Simulation summary

| Compound | System | Method | Remark | Result |
|---|---|---|---|---|
| CF3 adsorbed on hydroxylated anatase TiO2(001), with 4.7 terminal OH per nm² | coverage 0.78 per nm², intact | r²SCAN+rVV10 | a self-trapped state could be lower; the gap nearly closes, so it's sensitive to the cell and method; the real surface's reconstruction is left out; at best metastable, as a reacted form is lower in r2SCAN+rVV10; a bond of the surface opens | distortion energy of the surface on adsorption 2.39 eV; adsorbate deformation energy 0.24 eV; interaction term of the adsorption energy, with adsorbate and surface in their deformed geometries -4.70 eV; nonlocal correlation contribution to the adsorption energy (dispersion) -0.16 eV; change in vibrational zero-point energy (ZPE) due to adsorption 0.08 eV; highest normal-mode wavenumber of the adsorbate in the harmonic approximation 1291 cm^-1 |
| Pt(MeCp)Me3 adsorbed on GaN(0001), with NH2 on three in four of the top Ga atoms and NH3 on the rest | coverage 0.95 per nm², intact | r²SCAN+rVV10 | the slab has an unscreened polarization field | distortion energy of the surface on adsorption 0.01 eV; adsorbate deformation energy 0.02 eV; interaction term of the adsorption energy, with adsorbate and surface in their deformed geometries -0.64 eV; nonlocal correlation contribution to the adsorption energy (dispersion) -0.44 eV |
| EtOH adsorbed on bare diamond(100), with symmetric dimers (2×1) | molecular adsorbate, areal density 0.99 nm⁻² | r²SCAN+rVV10 | a lower magnetic state wasn't used; at best metastable, as a reacted form is lower in r2SCAN+rVV10 | distortion energy of the surface on adsorption 0.01 eV; adsorbate deformation energy 0.01 eV; interaction term of the adsorption energy, with adsorbate and surface in their deformed geometries -0.44 eV; nonlocal correlation contribution to the adsorption energy (dispersion) -0.25 eV |
| RuCp2 adsorbed on bare α-Al2O3(1-102) | molecular adsorbate, areal density 0.82 nm⁻² | r²SCAN+rVV10 | - | distortion energy of the surface on adsorption 0.05 eV; adsorbate deformation energy 0.04 eV; interaction term of the adsorption energy, with adsorbate and surface in their deformed geometries -0.88 eV; nonlocal correlation contribution to the adsorption energy (dispersion) -0.49 eV |